Simulation summary

With r2SCAN, we obtain for the (101̄0) Sc₂S surface (P6₃/mmc) (5.9 Å slab) a mean distance to the nearest neighbour of 2.552 Å, a distance between the film's outermost nuclei of 6.461 Å and a shortest distance between two atoms of 2.529 Å.
Calculations on the (100) PdZr₂Ge₂ surface (P4/mbm) (6.6 Å slab) with r2SCAN yield a mean distance to the nearest neighbour of 2.619 Å, a distance between the film's outermost nuclei of 5.528 Å and a shortest distance between two atoms of 2.497 Å.
With r2SCAN, we obtain for the (100) Pd₇Nb surface (I4/mmm) (3.9 Å slab) a mean distance to the nearest neighbour of 2.598 Å, a distance between the film's outermost nuclei of 2.977 Å and a shortest distance between two atoms of 2.485 Å.
With PBEsol, we obtain for the (001) CoLaBC surface (P4/nmm) (7.7 Å slab) a mean distance to the nearest neighbour of 1.938 Å, a distance between the film's outermost nuclei of 4.965 Å and a shortest distance between two atoms of 1.515 Å.
With r2SCAN, we obtain for the (010) surface of Cu2ZnSnSeTe3 (Cm) (12.7 Å film) a mean distance to the nearest neighbour of 2.530 Å, a distance between the film's outermost nuclei of 11.47 Å and a shortest distance between two atoms of 2.340 Å.
With r2SCAN, we obtain for the (001) Ni₂Pt₄Fe₃ surface (C2/m) (7.6 Å slab) a mean distance to the nearest neighbour of 2.521 Å, a distance between the film's outermost nuclei of 6.348 Å and a shortest distance between two atoms of 2.480 Å.
With PBEsol, we obtain for the (010) BiSn₂Au₃ surface (P2₁/m) (6.3 Å slab) a mean distance to the nearest neighbour of 2.765 Å, a distance between the film's outermost nuclei of 4.673 Å and a shortest distance between two atoms of 2.708 Å.
With r2SCAN, we obtain for the (001) Fe₅Cr₂ surface (I4/mmm) (9.6 Å slab) a mean distance to the nearest neighbour of 2.470 Å, a distance between the film's outermost nuclei of 8.575 Å and a shortest distance between two atoms of 2.469 Å.
With HSE06, we obtain for the (112̄0) ZrNa₂TeO₆ surface (R3̄) (5.5 Å slab) a mean distance to the nearest neighbour of 1.951 Å and a distance between the film's outermost nuclei of 4.852 Å.
With r2SCAN, we obtain for the (010) surface of Sc3Cu (Immm) (9.5 Å film) a mean distance to the nearest neighbour of 2.722 Å, a distance between the film's outermost nuclei of 7.672 Å and a shortest distance between two atoms of 2.655 Å.
Calculations on a two-dimensional structure of GeGaSbSe (P3m1) (layer count 1) with HSE06+D3 yield a mean distance to the nearest neighbour of 2.493 Å, a height between the outermost atoms of 4.774 Å and a lattice constant a of 3.933 Å.
Calculations on a two-dimensional structure of orthorhombic Sb₂Se₃ (layer count 1) with rev-vdW-DF2 yield a mean distance to the nearest neighbour of 2.727 Å, a height between the outermost atoms of 6.344 Å, a lattice constant a of 4.014 Å and a lattice constant b of 9.725 Å.
With r2SCAN, we obtain for the (110) CuPdIrTi surface (F4̄3m) (6.4 Å slab) a mean distance to the nearest neighbour of 2.554 Å, a distance between the film's outermost nuclei of 4.605 Å and a shortest distance between two atoms of 2.525 Å.
With HSE06, we obtain for the (010) ZnBa₂NAs surface (P2₁/m) (6.2 Å slab) a mean distance to the nearest neighbour of 2.234 Å, a distance between the film's outermost nuclei of 4.489 Å and a shortest distance between two atoms of 1.792 Å.
With r2SCAN, we obtain for the (100) Cu₂PdSc₂ surface (P4/mbm) (13.7 Å slab) a mean distance to the nearest neighbour of 2.546 Å, a distance between the film's outermost nuclei of 12.27 Å and a shortest distance between two atoms of 2.388 Å.
Calculations on the (110) Mo₂Sm₂C₃ surface (C2/m) (9.8 Å slab) with PBEsol yield a mean distance to the nearest neighbour of 2.139 Å, a distance between the film's outermost nuclei of 8.946 Å and a shortest distance between two atoms of 1.916 Å.
With r2SCAN, we obtain for the (001) In₄Ni₄Ca₃ surface (I4̄3m) (11.5 Å slab) a mean distance to the nearest neighbour of 2.668 Å, a distance between the film's outermost nuclei of 11.05 Å and a shortest distance between two atoms of 2.436 Å.
With r2SCAN, we obtain for the (001) Rh₂Ta surface (Pnma) (8.2 Å slab) a mean distance to the nearest neighbour of 2.510 Å, a distance between the film's outermost nuclei of 6.564 Å and a shortest distance between two atoms of 2.434 Å.
Calculations on the (10-10) surface of TlAlMo2O8 (P-3m1) (4.8 Å film) with r2SCAN yield a mean distance to the nearest neighbour of 1.788 Å, a distance between the film's outermost nuclei of 3.619 Å and a shortest distance between two atoms of 1.708 Å.
Calculations on the (100) surface of LaTeSe2O (P4/nmm) (8.2 Å film) with r2SCAN yield a mean distance to the nearest neighbour of 2.504 Å, a distance between the film's outermost nuclei of 6.910 Å and a shortest distance between two atoms of 2.281 Å.
Calculations on a slab model of the (110) surface of Fe₂WV (approximately 8 Å thick, with Ni on the outermost Fe sites) with PBEsol yield a mean distance to the nearest neighbour of 2.372 Å, a height between the outermost atoms of 6.151 Å and a distance from a replaced site to the nearest atom of the rest of the film of 2.268 Å.
With r2SCAN, we obtain for the (111) surface of Mg2Sc6N (Fm-3m) (15.7 Å film) a mean distance to the nearest neighbour of 2.430 Å, a distance between the film's outermost nuclei of 13.17 Å and a shortest distance between two atoms of 2.177 Å.
With r2SCAN, we obtain for the (110) InZnLa₂ surface (P4/mmm) (5.3 Å slab) a mean distance to the nearest neighbour of 3.190 Å, a distance between the film's outermost nuclei of 3.047 Å and a shortest distance between two atoms of 3.147 Å.
With PBEsol, we obtain for the (110) ordered CoGa₀.₅Al₀.₅ surface (Fm3̄m) (10.0 Å slab) a mean distance to the nearest neighbour of 2.416 Å, a distance between the film's outermost nuclei of 8.333 Å and a shortest distance between two atoms of 2.365 Å.